Calculated properties

compound	symmetry	case	method	result
crystal of GaAs with magnesium doping of 10^19.6 per cm³, thermally annealed at 475 °C following 475 °C growth at anion share 0 under hydrogen at 10^−1 bar	-	-	r²SCAN	log10 of the hole concentration in cm⁻³ 19.41; acceptor ionization energy 0.0208 eV; log10 of the compensating charge density in e/cm³ 18.68; supersaturation (μ − μ_sat) 0.485 eV
In4Ni2Tm3	P-6	(11-21) surface	learned potential, on a structure that it relaxed and DFT didn't	machine-learning force field (MLFF) adsorption energy ΔE_ads of N at a geometry relaxed only with the MLFF -1.47 eV; machine-learning force field (MLFF) adsorption energy ΔE_ads of O at a geometry relaxed only with the MLFF -2.39 eV; ΔΔE_ads(N − O) with both relaxation and energies from a machine-learning interatomic potential and no DFT relaxation 0.92 eV
Cu3La2As3	P6322	-	HSE	theoretical energy band gap 0.1 eV
BiPbF5	Pm	-	r²SCAN	enthalpy of formation -2.6 eV per atom